First-principles data

Formula  Space group  System  Functional  Closest He-Ni contact [angstrom]  Closest He-Al contact [angstrom]  Distance between the He atom and the closest Ni site of the perfect lattice [angstrom]  Jump length of He [angstrom]
Al3Ni2  P-3m1  helium diffusing interstitially, at the highest saddle for diffusion in three dimensions, He next to 2 Ni and 1 Al  DFT (r2SCAN)  1.68  1.90  1.40  4.87